DFT results

orthorhombic MnFe3Co3 (space group Fmm2)
functional: MEAM (force field)
Voigt–Reuss–Hill shear modulus: 64.60 GPa
E_VRH: 174.4 GPa
VRH Poisson's ratio: 0.350

tetragonal MgPd2Zn (space group I4/mmm), neutral V_Pd defect, 32-atom cell, from the pure elements
functional: DFT (r2SCAN)
formation enthalpy: 1.70 eV

tetragonal LaYPo2 (space group P4/mmm)
functional: r2SCAN+rVV10+SOC
density of states within about 0.4 eV of the Fermi energy: 0.688 states/eV per atom

BaSn2O3 (space group Imma), (100) surface, 9.2 Å film
functional: hybrid DFT (HSE06)
conduction band minimum below the vacuum level: 3.03 eV

cubic Cu3N (copper(I) nitride) (space group Pm-3m), Sb_Cu defect, 1 in 24
functional: GAM
theoretical electronic gap between occupied and empty levels: 0.000 eV

monoclinic Al10As5P3Sb2 (space group Pm)
functional: r2SCAN-L
density of states within about 0.4 eV of the Fermi energy: 0.291 states/eV per atom

monoclinic Pd2Au8Al (100) surface (space group C2/m), 6.9 Å film
functional: DFT (r2SCAN)
surface energy σ: 1.28 J/m^2

monoclinic ZrTi3V2Si6 (space group Pm)
functional: DFT (LDA)
density of states within about 0.4 eV of the Fermi energy: 0.668 states/eV per atom

trigonal MnPd2O6 (space group P-31m)
functional: r2SCAN+rVV10
harmonic average of the effective mass of holes over crystal directions: 3.012 m_0
Voigt–Reuss–Hill shear modulus: 52.69 GPa
E_VRH: 130.5 GPa
elastic constant C11: 353.8 GPa
elastic constant C12: 90.75 GPa
elastic constant C13: 30.63 GPa

RhCoZnGa (space group F-43m), neutral Rh-on-Co antisite, 32-atom cell
functional: DFT (r2SCAN)
density of states within about 0.4 eV of the Fermi energy: 0.444 states/eV per atom

Ti3Te5 (space group P-1), P substituting for Te (site 4 of 5), 1 in 20
functional: DFT-PBEsol
density of states within about 0.4 eV of the Fermi energy: 0.633 states/eV per atom

tetragonal NbW2Ge2Si4 (space group I4mm)
functional: SCAN+rVV10
density of states within about 0.2 eV of the Fermi energy: 0.219 states/eV per atom

rhombohedral MgSc2Au4In (space group R-3m), neutral V_In defect, 32-atom cell
functional: hybrid DFT (HSE06)
density of states within about 0.4 eV of the Fermi energy: 0.408 states/eV per atom

tetragonal MgGa3 (space group I4/mmm), neutral V_Mg defect, 36-atom cell, Mg-rich
functional: hybrid DFT (HSE06)
remark: doubtful: it includes the strain energy of another functional's geometry
formation enthalpy: 0.54 eV

monoclinic Pt4SSe4Te3 (space group Pm), neutral V_Pt defect (site 3 of 4), 24-atom cell, from the pure elements
functional: rev-vdW-DF2
remark: doubtful: it includes the strain energy of another functional's geometry
formation enthalpy: 2.37 eV

tetragonal SrMnPdAs2 (100) surface (space group I-4m2), 4.2 Å film
functional: hybrid DFT (HSE06)
remark: doubtful: it includes the strain energy of another functional's geometry
surface energy σ: 0.79 J/m^2

orthorhombic TaNbNi (100) surface (space group Fddd), 5.0 Å film
functional: SG4
E_vac − E_F: 4.20 eV

trigonal Zr6N6Te2S (space group P-31m)
functional: HISS
mean atomic volume: 15.8 A^3/atom

Ga6P3AsSb2 (space group P3m1), neutral Ga vacancy (site 4 of 6), 36-atom cell
functional: DFT-PBEsol
remark: doubtful
total spin magnetic moment of the cell: 0.998 μB

tetragonal LaRh2GaGe (space group I4mm), Al_Ga defect, 1 in 5
functional: DFT (r2SCAN)
cell parameter a: 4.246 Å
lattice constant c: 10.43 Å
⟨d⟩ from the doped site to its 5 NNs: 2.500 Å
relative change in volume per atom: 0.046 %

tetragonal Zr3Al2 (100) surface (space group P42/mnm), 11.4 Å film
functional: DFT (r2SCAN)
E_vac − E_F: 3.61 eV

theta-Al2Cu (space group I4/mcm), Sb substituting for Al, 3.12% Sb
functional: TM
density of states within about 0.4 eV of the Fermi energy: 0.314 states/eV per atom

orthorhombic TaNb2W13 (space group Amm2)
functional: MACE-MPA-0 (machine-learned potential)
bulk modulus B_0: 340 GPa

B20 nickel monosilicide (space group P213), Pd_Si defect, 1 in 16
functional: DFT (LDA)
density of states within about 0.4 eV of the Fermi energy: 0.334 states/eV per atom

tetragonal Zn3Se2Te (space group I-4m2), S_Se defect, 1 in 10
functional: optB88-vdW
remark: doubtful: it includes the strain energy of another functional's geometry
ΔE_sub: -0.36 eV

trigonal Hf6CoP2 (space group P31m), Zr_Hf defect (11-fold site), 1 in 36
functional: DFT-PBEsol
density of states within about 0.4 eV of the Fermi energy: 0.713 states/eV per atom

HfZr4Zn (space group P4/mmm), (110) surface, 8.9 Å film
functional: hybrid DFT (HSE06)
E_vac − E_F: 3.85 eV

tetragonal MnAl4 (space group I4/m)
functional: DFT (r2SCAN)
net magnetization: 0.43 Bohr magnetons per atom

hexagonal LiC12 (space group P6/mmm), 2D form, 2 layers
functional: r2SCAN+D4
remark: doubtful
E_vac − E_F: 3.32 eV

rhombohedral In4Te2SeS (space group R3m), Sn_In defect (site 1 of 4), 1 in 16
functional: r2SCAN+D3(BJ)-ATM+SOC
ΔE_sub: 1.26 eV

hexagonal Ta2MoCrN4 (space group P-6m2)
functional: PET-OMat-S (machine-learned potential)
bulk modulus B_0: 299 GPa

tetragonal Ti8GaC4 (space group I4/m), neutral O_i defect, 26-atom cell
functional: HISS
density of states within about 0.4 eV of the Fermi energy: 0.342 states/eV per atom